Simulation summary

- monoclinic Y₄SbBi₃ (P2/c), V(Y)⁰ (next to 4 Bi and 2 Sb), 32-atom cell: DFT-r2SCAN average outward displacement of the defect's nearest neighbors -0.035 Å, largest displacement of a host atom 0.087 Å
- trigonal Sn₃Ge₂Si₇ (P3m1), V(Sn)⁰ (site 3 of 3), 48-atom cell: DFT-r2SCAN average outward displacement of the defect's nearest neighbors -0.794 Å, largest displacement of a host atom 2.682 Å
- rhombohedral ZrMoN₂ (R-3), V(Mo)⁰ (site 1 of 2), 48-atom cell: DFT-PBEsol average outward displacement of the defect's nearest neighbors 0.086 Å, largest displacement of a host atom 0.151 Å
- monoclinic InB₄Sb₅ (Cm), V(B)⁰ (site 2 of 2), 30-atom cell: DFT-PBEsol average outward displacement of the defect's nearest neighbors -0.102 Å, largest displacement of a host atom 0.264 Å
- Sc4AgAl3 (Pmmm), neutral Ag-on-Al antisite (site 1 of 2), 32-atom cell: DFT-r2SCAN average outward displacement of the defect's nearest neighbors -0.002 Å, largest displacement of a host atom 0.028 Å
- rhombohedral Sc₃Ti₅N₈ (R-3m), Ti(Sc)⁰, 32-atom cell: DFT-r2SCAN average outward displacement of the defect's nearest neighbors -0.045 Å, largest displacement of a host atom 0.046 Å
- tetragonal SrMgPd₂Ga (I-4m2), Pd(Ga)⁰, 25-atom cell: DFT-r2SCAN average outward displacement of the defect's nearest neighbors 0.207 Å, largest displacement of a host atom 0.207 Å
- orthorhombic RbPdCuF₅ (Imma), Pd(Cu)⁰, 32-atom cell: DFT-r2SCAN average outward displacement of the defect's nearest neighbors 0.127 Å, largest displacement of a host atom 0.237 Å
- Ca6ZnAl (C2/m), neutral Ca vacancy (12-fold site), 32-atom cell: DFT-r2SCAN average outward displacement of the defect's nearest neighbors -0.054 Å, largest displacement of a host atom 0.230 Å
- orthorhombic Nb₁₄PtSn (Cmmm), Sn(Nb)⁰ (site 5 of 6), 32-atom cell: DFT-r2SCAN average outward displacement of the defect's nearest neighbors 0.034 Å, largest displacement of a host atom 0.136 Å
- orthorhombic HfNbTi₂O₈ (Pmm2), V(Ti)⁰ (site 2 of 2), 24-atom cell: DFT-r2SCAN average outward displacement of the defect's nearest neighbors 0.285 Å, largest displacement of a host atom 0.819 Å
- monoclinic Rb₂Li₂ZrTe₄ (C2), V(Li)⁰ (site 2 of 2), 36-atom cell: DFT-r2SCAN average outward displacement of the defect's nearest neighbors -0.003 Å, largest displacement of a host atom 0.131 Å